DFT results

Formula & Space group & Functional & Largest longitudinal-mode acousto-optic figure of merit [10⁻¹⁵ s³/kg] & Maximum Brillouin figure of merit n⁷p²/(ρv) [10⁻⁹ m² s/kg] & Mean refractive index change per unit pressure [10⁻³ per GPa] & max. stress optical coefficient (SOC) [per TPa] \\
\hline
TlAlF4 & P4/mmm & r2SCAN+rVV10 & 3.86 & 79.7 & 6.01 & 4.26 \\
Cu3PS4 & Pmn21 & r2SCAN+rVV10 & 7.96 & 607 & 1.95 & 31.69 \\
HfZrO4 & P21/c & r2SCAN+rVV10 & 1.03 & 81.0 & 0.11 & 13.32 \\
ZrSnO4 & Cmmm & r2SCAN+rVV10 & 1.11 & 85.3 & -2.01 & 10.2 \\
Ba6ZrO8 & Fm-3m & r2SCAN+rVV10 & 1.34 & 54.9 & 2.46 & 5.03 \\
ZnCN$_2$ & I$\bar{4}$2d, #122 & r2SCAN+rVV10 & 3.43 & 174 & 8.89 & 17.19 \\
calcite-type InBO$_3$ & - & r2SCAN & 1.01 & 28.1 & -1.55 & 4.49 \\
Li$_2$Tl$_2$GeTe$_4$ & Fmm2, #42 & r2SCAN+rVV10 & 501.25 & 3422.4 & 83.35 & 122.9 \\